First-principles data

Q: What does DD-PBE0 on HSE06 geometries give for the (Se_Si + v_Si) complex in diamond cubic silicon (charge +1, spin 1/2, about Cs symmetry, nucleus: Se with 3 Si at 2.43 to 2.44 Å, part of the defect, 3.9 Å from the atom with the most spin) (remark: rough, as it's sensitive to the k-mesh; the isotropic part lacks core polarization)?
A: The ⁷⁷Se isotropic hyperfine constant a_iso is 22.0 MHz and the axial part b of the ⁷⁷Se hyperfine interaction (A∥ = a_iso + 2b) is 0.80 MHz.